1. Nb$_2$CAs [#26], pressurized to 4.5 GPa: LDA D(E) averaged from about 0.2 eV below to about 0.2 eV above E$_F$ 0.440 states/eV per atom
2. Al$_4$AsSb$_3$ [#160]: PBEsol (remark: without LO-TO splitting) highest-frequency Γ mode without LO–TO splitting 353 1/cm
3. CaMnSn [#129]: WC+SOC (remark: not the ground state) net magnetic moment μ 1.21 μB per atom
4. Ge2SbAlS5, freestanding sheet, +1.6% in-plane biaxial strain: HSE06 calculated lowest direct bandgap 1.034 eV
5. NaTlO$_2$ [#166]: PBEsol a 3.367 Å, unit-cell edge length c 16.49 Å, mass per unit volume 7.984 g cm⁻³, average nearest-neighbor distance 2.344 Å [experimental value: a = 3.35, c = 16.52 Å (α-NaFeO2 type)]
6. Si$_3$GeO$_8$ [#65]: GW (G0W0 from PBE) calculated E$_g$ 6.19 eV
7. CrVTe$_4$ [#187]: rev-vdW-DF2 a 3.527 Å, unit-cell edge length c 13.55 Å, mass per unit volume 6.979 g cm⁻³, average nearest-neighbor distance 2.666 Å
8. V2SeS [P-6m2]: MACE-MPA-0 (machine-learned potential) (remark: not the ground state; doubtful: it relaxed to a cell whose proportions differ from the given one's by over 8%; without LO-TO splitting) highest-frequency Γ mode without LO–TO splitting 270 1/cm
9. AuMnP [#189]: WC net magnetic moment μ 1.14 μB per atom
10. PbBi$_2$HfO$_6$ [#25]: PBEsol hole conductivity effective mass (directional harmonic mean) 1.101 m_0
11. Hf$_3$ZrC$_2$N$_2$ [#6], ε_[001] = +1%, uniaxial: MACE-MPA-0 (machine-learned potential) strain energy per atom 1.637 meV per atom, longitudinal stress in uniaxial tension (+) or compression (−) 4.311 GPa
12. Mo$_2$SSe$_2$Te [#156]: LDA electron effective mass m* 0.57 m_0